Calculated properties

1. La₄YAu₂Bi (P2₁2₁2₁): r2SCAN+rVV10 ΔE_f -0.74 eV/atom